Q: What does PBEsol give for Cd2Mg2HgZnS6 (Cm)?
A: The K_0 is 62 GPa.

Q: What does SevenNet-0 (machine-learned potential) give for Na2PbOTe (P4/mmm)?
A: The K_0 is 48 GPa.